First-principles data

According to transition-state theory on optB88-vdW//r²SCAN+rVV10, the reaction RuO4 → RuO3* + O* at a full inhibitor layer of CF3COOH (bound by CF3COOH → C2O2F3* + ½ H2; 5.6 per nm²) on clean TiN(100) (1.78 nm² cell, gas at 10 Pa) (remark: not checked against measurements; from a constrained structure, not a true saddle; other bonds change too; the inhibitors move aside, over an unknown barrier; the top is only an upper limit; the top may be a constrained point on the way into the layer; with estimated vibrations) has a log10 of the reverse rate constant in s⁻¹ (250 °C) of -1.2. At the r²SCAN+rVV10 level, the reaction O-H* + LaCp3 → O-La(C5H5)2* + CpH (LaCp3 = tris(cyclopentadienyl)lanthanum) at a full inhibitor layer of aniline (bound by aniline + OH* → C6H6N* + H2O; 4.2 per nm²) on a-HfO2 slab with 6.7 surface OH per nm² (1.19 nm² cell) (remark: not checked against measurements; a surface atom is drawn up, over an unknown barrier; an unconfirmed saddle; one patch of a glass that a learned potential made) shows a transition-state energy (relative to the separated reactants) of 1.99 eV, an activation barrier (from the adsorbed state) of 2.94 eV and a shift of the transition-state energy by the inhibitor (inhibited less uninhibited surface, each at its best site) of 3.12 eV.